compound, symmetry, system, method, remark, result, experiment
cubic PbNiCu2, Fm-3m, -, SevenNet-l3i5 (machine-learned potential), -, elastic tensor component C11 79.67 GPa; elastic tensor component C12 104.4 GPa; elastic tensor component C44 26.36 GPa, -
B2 PtTi, Pm-3m, -, MACE-MPA-0 (machine-learned potential), -, elastic tensor component C11 93.47 GPa; elastic tensor component C12 162.7 GPa; elastic tensor component C44 51.93 GPa, -
cubic V2Ni, Fm-3m, -, SevenNet-l3i5 (machine-learned potential), -, elastic tensor component C11 133.9 GPa; elastic tensor component C12 134.5 GPa; elastic tensor component C44 -28.65 GPa, -
ThRu2Pb2, I4/mmm, -, PBEsol, doubtful: the cell is unstable against strain in DFT, elastic tensor component C11 114.9 GPa; elastic tensor component C12 148.5 GPa; elastic tensor component C13 105.0 GPa; elastic tensor component C33 193.0 GPa; elastic tensor component C44 21.37 GPa, -
trigonal Ga2YN3, P3m1, -, PBE, doubtful: the cell is unstable against strain in DFT, elastic tensor component C11 217.4 GPa; elastic tensor component C12 84.70 GPa; elastic tensor component C13 74.88 GPa; elastic tensor component C33 293.9 GPa; elastic tensor component C44 -11.01 GPa, -
HfSiGe2, P-4m2, -, PET-OMat-S (machine-learned potential), -, elastic tensor component C11 74.06 GPa; elastic tensor component C12 34.67 GPa; elastic tensor component C13 67.86 GPa; elastic tensor component C33 118.7 GPa; elastic tensor component C44 -3.55 GPa, -
cubic SnPtAu2, Fm-3m, -, SevenNet-0 (machine-learned potential), -, elastic tensor component C11 77.38 GPa; elastic tensor component C12 124.5 GPa; elastic tensor component C44 0.29 GPa, -
Lu2AlAs3, P-6m2, -, PET-OMat-S (machine-learned potential), -, elastic tensor component C11 120.5 GPa; elastic tensor component C12 42.68 GPa; elastic tensor component C13 41.35 GPa; elastic tensor component C33 162.1 GPa; elastic tensor component C44 -212.7 GPa, -
rhombohedral InBN2, R3m, -, PET-OMat-S (machine-learned potential), -, elastic tensor component C11 -212.0 GPa; elastic tensor component C12 532.2 GPa; elastic tensor component C13 103.6 GPa; elastic tensor component C33 490.1 GPa; elastic tensor component C44 43.22 GPa, -
fluorite-type titanium(II) hydride, -, -, PET-OMat-S (machine-learned potential), doubtful: the cell is unstable against strain in DFT, elastic tensor component C11 107.5 GPa; elastic tensor component C12 117.1 GPa; elastic tensor component C44 6.08 GPa, -
rhombohedral Na7AgO4, R-3m, -, MACE-MPA-0 (machine-learned potential), -, elastic tensor component C11 42.45 GPa; elastic tensor component C12 30.80 GPa; elastic tensor component C13 25.30 GPa; elastic tensor component C33 48.38 GPa; elastic tensor component C44 -0.61 GPa, -
rhombohedral BiFe3O8, R-3m, -, MACE-MPA-0 (machine-learned potential), doubtful: it relaxed to a cell whose proportions differ from the given one's by over 8%, elastic tensor component C11 12.63 GPa; elastic tensor component C12 125.5 GPa; elastic tensor component C13 19.37 GPa; elastic tensor component C33 134.6 GPa; elastic tensor component C44 -10.94 GPa, -
rhombohedral PbCdSSe, R3m, -, PET-OMat-S (machine-learned potential), -, elastic tensor component C11 44.40 GPa; elastic tensor component C12 32.84 GPa; elastic tensor component C13 31.95 GPa; elastic tensor component C33 54.71 GPa; elastic tensor component C44 -3.10 GPa, -
rhombohedral CdBaOS, R3m, -, PBE, doubtful: the cell is unstable against strain in DFT, elastic tensor component C11 -273.3 GPa; elastic tensor component C12 386.4 GPa; elastic tensor component C13 24.14 GPa; elastic tensor component C33 64.00 GPa; elastic tensor component C44 -98.80 GPa, -
bct elemental tin, I4/mmm, -, PET-OMat-S (machine-learned potential), -, elastic tensor component C11 52.21 GPa; elastic tensor component C12 57.71 GPa; elastic tensor component C13 34.93 GPa; elastic tensor component C33 57.18 GPa; elastic tensor component C44 6.18 GPa, -
FeCoPt, P3m1, -, PET-OMat-S (machine-learned potential), -, elastic tensor component C11 282.4 GPa; elastic tensor component C12 115.6 GPa; elastic tensor component C13 132.2 GPa; elastic tensor component C33 318.3 GPa; elastic tensor component C44 4.78 GPa, -
cubic elemental lead, Im-3m, -, PBE, doubtful: the cell is unstable against strain in DFT, elastic tensor component C11 24.20 GPa; elastic tensor component C12 46.22 GPa; elastic tensor component C44 16.58 GPa, -
Pb2ZnSe3, I4/mmm, -, MACE-MPA-0 (machine-learned potential), -, elastic tensor component C11 52.14 GPa; elastic tensor component C12 24.46 GPa; elastic tensor component C13 0.96 GPa; elastic tensor component C33 23.02 GPa; elastic tensor component C44 -0.65 GPa, -
tetragonal GaAuMn2, P4/mmm, -, MACE-MPA-0 (machine-learned potential), -, elastic tensor component C11 80.11 GPa; elastic tensor component C12 109.2 GPa; elastic tensor component C13 84.27 GPa; elastic tensor component C33 127.7 GPa; elastic tensor component C44 57.00 GPa, -
trigonal HfMgCu2O4, P-3m1, -, MACE-MPA-0 (machine-learned potential), -, elastic tensor component C11 195.0 GPa; elastic tensor component C12 85.02 GPa; elastic tensor component C13 106.2 GPa; elastic tensor component C33 267.2 GPa; elastic tensor component C44 -7.69 GPa, -
Ti, Im-3m, -, LDA, doubtful: the cell is unstable against strain in DFT, elastic tensor component C11 107.8 GPa; elastic tensor component C12 125.3 GPa; elastic tensor component C44 32.73 GPa, -
hexagonal CdPd2, P63/mmc, -, PET-MAD-S 1.6 (machine-learned potential), -, elastic tensor component C11 159.9 GPa; elastic tensor component C12 113.5 GPa; elastic tensor component C13 92.37 GPa; elastic tensor component C33 180.7 GPa; elastic tensor component C44 -38.55 GPa, -
hexagonal SnBaS3, P63/mmc, -, MACE-MPA-0 (machine-learned potential), doubtful: the cell is unstable against strain in DFT, elastic tensor component C11 75.85 GPa; elastic tensor component C12 36.80 GPa; elastic tensor component C13 13.45 GPa; elastic tensor component C33 103.3 GPa; elastic tensor component C44 -31.45 GPa, -
tetragonal ZnSnO2, P4mm, -, SevenNet-l3i5+D3(BJ) (machine-learned potential), -, elastic tensor component C11 98.25 GPa; elastic tensor component C12 75.38 GPa; elastic tensor component C13 7.90 GPa; elastic tensor component C33 15.98 GPa; elastic tensor component C44 -4.05 GPa, -
MgZnSe2, R-3m, -, PBE, doubtful: the cell is unstable against strain in DFT, elastic tensor component C11 104.1 GPa; elastic tensor component C12 55.35 GPa; elastic tensor component C13 37.02 GPa; elastic tensor component C33 122.2 GPa; elastic tensor component C44 13.54 GPa, -
cubic Sn3Y, Fm-3m, -, PW91, doubtful: the cell is unstable against strain in DFT, elastic tensor component C11 16.96 GPa; elastic tensor component C12 70.66 GPa; elastic tensor component C44 7.30 GPa, -
tetragonal SnZn4SiO8, I-4, on the lattice of Zn4GeSiO8, PBEsol, -, elastic tensor component C11 98.54 GPa; elastic tensor component C12 95.74 GPa; elastic tensor component C13 85.12 GPa; elastic tensor component C33 122.2 GPa; elastic tensor component C44 34.51 GPa, -
trigonal NbTiBa2Se6, P-3m1, -, SevenNet-0 (machine-learned potential), -, elastic tensor component C11 45.69 GPa; elastic tensor component C12 26.05 GPa; elastic tensor component C13 20.94 GPa; elastic tensor component C33 61.93 GPa; elastic tensor component C44 -1.75 GPa, -
cubic lanthanum metal, Im-3m, -, PET-OMAD-S (machine-learned potential), doubtful: the cell is unstable against strain in DFT, elastic tensor component C11 -2.85 GPa; elastic tensor component C12 35.74 GPa; elastic tensor component C44 3.69 GPa, "C44 = 10 GPa (bcc, bcc phase, stabilised by temperature)"
rhombohedral NiCoFe2, R3m, -, PET-OMat-S (machine-learned potential), -, elastic tensor component C11 221.2 GPa; elastic tensor component C12 129.9 GPa; elastic tensor component C13 65.06 GPa; elastic tensor component C33 235.4 GPa; elastic tensor component C44 -29.15 GPa, -
rhombohedral FeAgAsCl, R3m, -, MACE-MPA-0 (machine-learned potential), not the ground state; doubtful: it relaxed to a cell whose proportions differ from the given one's by over 8%, elastic tensor component C11 62.97 GPa; elastic tensor component C12 24.35 GPa; elastic tensor component C13 15.14 GPa; elastic tensor component C33 44.25 GPa; elastic tensor component C44 -10.82 GPa, -
tetragonal MoLa2SbSe2, P-4m2, -, MACE-MPA-0 (machine-learned potential), -, elastic tensor component C11 91.21 GPa; elastic tensor component C12 66.51 GPa; elastic tensor component C13 43.92 GPa; elastic tensor component C33 99.85 GPa; elastic tensor component C44 -2.71 GPa, -